Simulation summary

SevenNet-0 (machine-learned potential) gives a neutral vacancy on the platinum sublattice (V_Pt) in Pt3Te8 (R-3, No. 148) (33-atom simulation cell, Te-rich chemical potentials) (remark: doubtful: it relaxed to a cell whose proportions differ from the given one's by over 8%) a formation enthalpy of 0.0 eV.
MS0 predicts that a neutral vacancy on the indium sublattice (V_In) (site 3 of 3) in In5AgMg4 (P4/mmm, No. 123) (relative to the pure elements, supercell of 40 atoms) (remark: doubtful: it includes the strain energy of another functional's geometry) has a formation enthalpy of 1.2 eV.
BEEF-vdW gives a neutral vacancy on the indium sublattice (V_In) in InIr2Mg (Fm-3m, No. 225) (relative to the pure elements, supercell of 32 atoms) (remark: doubtful) a formation enthalpy of 3.8 eV.
HSE06 predicts that neutral antisite iron on the nickel sublattice (Fe_Ni) (site 3 of 3) in Ni5Pd2Fe (Pbam, No. 55) (relative to the pure elements, supercell of 32 atoms) (remark: doubtful: it includes the strain energy of another functional's geometry) has a formation enthalpy of -0.3 eV.
vdW-DF-cx predicts that a neutral Al vacancy (4-fold site) in Mg2InAl3O8 (C2/m) (28-atom cell, from the pure elements) (remark: doubtful: it includes the strain energy of another functional's geometry) has a formation enthalpy of 12.4 eV.
PBEsol gives a neutral vacancy on the cadmium sublattice (V_Cd) (site 2 of 4) in Cd7PbS8 (Amm2, No. 38) (relative to the pure elements, supercell of 32 atoms) a formation enthalpy of 2.6 eV.
PBEsol predicts that a neutral Te vacancy (3-fold site) in Nb2Te3 (P21/m) (30-atom cell, Te-rich) (remark: doubtful: it relaxed to a cell whose proportions differ from the given one's by over 8%) has a formation enthalpy of 2.8 eV.
PBEsol gives neutral antisite magnesium on the sodium sublattice (Mg_Na) in AlMg2NaS4 (I-42m, No. 121) (relative to the pure elements, supercell of 64 atoms) (remark: doubtful) a formation enthalpy of 1.6 eV.
HSE06 gives a neutral vacancy on the silicon sublattice (V_Si) (next to 2 Co, 4 Hf and 3 Zr) in Co2ZrHf2Si3 (Cmcm, No. 63) (relative to the pure elements, supercell of 48 atoms) (remark: doubtful: it includes the strain energy of another functional's geometry) a formation enthalpy of 4.2 eV.
LDA predicts that a neutral vacancy on the gallium sublattice (V_Ga) (site 2 of 3) in Ga2InP3 (P2, No. 3) (relative to the pure elements, supercell of 24 atoms) (remark: doubtful: it includes the strain energy of another functional's geometry) has a formation enthalpy of 4.2 eV.
HSE06 predicts that a neutral vacancy on the sulfur sublattice (V_S) in thorium disulfide (ThS2) (Fm-3m, No. 225) (48-atom simulation cell, S-rich chemical potentials) (remark: doubtful: it includes the strain energy of another functional's geometry) has a formation enthalpy of 4.4 eV.
r2SCAN+SOC gives a neutral vacancy on the carbon sublattice (v_C) (next to 3 Ti and 3 V) in VTi2WC4 (R-3m, No. 166) (relative to the pure elements, supercell of 32 atoms) a formation enthalpy of 0.7 eV.